First-principles data

With GGA-PBEsol, we obtain for NaGaAs [C2/m, No. 12] (at 1.5 GPa) a calculated minimum vertical band gap of 0.456 eV.

Calculations on Cd2Zn3S2Te3 [R3m, No. 160] (+1.6% (0001) biaxial strain) with GGA-PBEsol yield an atomic volume of 27.1 Å³/atom.

With vdW-DF, we obtain for MgVPO2F8 [Cm, No. 8] a formation energy of -2.89 eV atom⁻¹.

With MACE-MPA-0 (machine-learned potential), we obtain for CdMn4Se4Te [Cm, No. 8] (remark: not the ground state) an incompressibility of 43 GPa.

Calculations on BaCdO2 [R-3m, No. 166] with r²SCAN yield a lowest q = 0 optical phonon frequency ν_opt (minus sign if imaginary) of 73.58 cm⁻¹, an average ε∞ of 4.720, a static refractive index n(0) averaged over directions of 2.172 and a birefringence (ne − no) of -0.081.

Calculations on TlSnI3 [R-3] with HSE yield a calculated energy band gap of 2.49 eV.

Calculations on Hf3C2 [R3m, No. 160] with r²SCAN yield a calculated energy band gap of 0.00 eV.

Calculations on AgCd2GaSe4 [I-42m, No. 121] with GGA-PBEsol yield a C13 of 48.83 GPa, a C33 of 67.01 GPa, a C44 of 23.41 GPa, a VRH Poisson's ratio of 0.362, a polycrystalline P-wave velocity of 3.709 km/s and a vt (polycrystal) of 1.725 km/s.

Calculations on Mn6N [P-31m, No. 162] with RPA@r2SCAN yield a formation energy of -0.12 eV atom⁻¹.

Calculations on Ta2WN3 [P-62c, No. 190] (constrained to the Ta2NbN3 lattice) with HSE (remark: without LO-TO splitting) yield a highest Γ-point phonon frequency of 684 cm⁻¹.

Calculations on antiperovskite Lu3AlC with SCAN+rVV10 yield an atomic volume of 20.7 Å³/atom.

Calculations on HfPtSi [F-43m, No. 216] with HSE yield a calculated minimum vertical band gap of 2.752 eV.